## hexagonal MoP (10-10) deposited on cubic C (100)
r2SCAN+rVV10 with HSE06 band edges results
remark: this method failed a lab check: a barrier's change between two metals on one substrate
Schottky barrier Φ_n: 4.00 eV
Schottky barrier Φ_p: 1.30 eV

## P4/nmm TaMoN(001) on I-42d ZnGeP2(110)
r2SCAN+rVV10 with HSE06 band edges results
remark: this method failed a lab check: a barrier's change between two metals on one substrate
Schottky barrier Φ_n: 1.58 eV
Schottky barrier Φ_p: 0.289 eV

## delafossite PtCoO2 (0001) deposited on monoclinic Y2Si2O7 (010)
r2SCAN+rVV10 with HSE06 band edges results
remark: this method failed a lab check: a barrier's change between two metals on one substrate
Schottky barrier Φ_n: 3.03 eV
Schottky barrier Φ_p: 3.59 eV

## Rh2Si/AlGaSb2 (001)
r2SCAN with HSE06 band edges results
remark: this method failed a lab check: a barrier's change between two contacts on one III–V crystal; this method failed a lab check: a barrier's change between two nitrides or other such compounds on Si or Ge
Schottky barrier Φ_n: 0.516 eV
Schottky barrier Φ_p: 0.332 eV

## Cd/AlSb (110)
r2SCAN with HSE06 band edges results
remark: this method failed a lab check: a barrier's change between two contacts on one III–V crystal; this method failed a lab check: a barrier's change between two nitrides or other such compounds on Si or Ge
Schottky barrier Φ_n: 1.19 eV
Schottky barrier Φ_p: 0.385 eV

## Bi/AlP (001)
r2SCAN with HSE06 band edges results
remark: this method failed a lab check: a barrier's change between two contacts on one III–V crystal; this method failed a lab check: a barrier's change between two nitrides or other such compounds on Si or Ge
Schottky barrier Φ_n: 0.495 eV
Schottky barrier Φ_p: 1.76 eV

## WSi2/Si (110)
r2SCAN with HSE06 band edges results
remark: this method failed a lab check: a barrier's change on adding atoms
Schottky barrier Φ_n: 0.573 eV
Schottky barrier Φ_p: 0.546 eV
expt.: WSi2 on Si: Schottky barrier for electrons = 0.65 eV (single crystal, n-type, 4e15 cm-3 P; hexagonal WSi2 formed at 450 C, I-V), Schottky barrier for holes = 0.43 eV (p-type)

## hexagonal Ti (0001) deposited on cubic SrTe (100)
r2SCAN+rVV10 with HSE06 band edges results
remark: this method failed a lab check: a barrier's change between two metals on one substrate
Schottky barrier Φ_n: 0.280 eV
Schottky barrier Φ_p: 1.92 eV